Formula & Case & Method & Remark & Result \\
\hline
non-crystalline In–Ga–Zn oxide with [In]:[Ga]:[Zn] = 2:1:3 & In atom (neighbours O at 2.03, 2.10, 2.30 and 2.44 Å; nearest metal In at 2.99 Å; 1.72 Å from the defect) with the most spin in its sphere at an O vacancy with one H 2.1 Å away (charge 0; as H on metal; the missing O was bonded to 2 In, 1 Ga and 1 Zn; the metals nearest to the vacant site are In at 1.7 Å, In at 1.8 Å, Ga at 2.5 Å, Zn at 2.6 Å and Zn at 3.2 Å) & HSE06 on r²SCAN geometries & a learned potential made the glass; this form is never the stable one in HSE06 & s-projected atomic spin population (PAW sphere) 0.084 electrons; p component of the local spin magnetization in the PAW sphere 0.087 electrons; local d spin magnetization in the PAW sphere 0.014 electrons \\
amorphous ternary oxide containing gallium and zinc in a mole ratio of 1 to 1 & O atom (bonded to 4 Zn; 2.62 Å from the defect) at an O vacancy holding one H (charge -1; as H on metal; the missing O was bonded to 1 Ga and 3 Zn; nearest metals Zn at 1.7 Å, Ga at 1.7 Å, Zn at 1.8 Å, Zn at 2.1 Å and Zn at 3.7 Å) & LAK on r²SCAN geometries & such values missed their lab check; a learned potential made the glass; it may ionize in a larger cell; metals trap two of the electrons; the sign means little, as η is near 1 & nuclear quadrupole coupling constant C_Q of ¹⁷O 2.14 MHz \\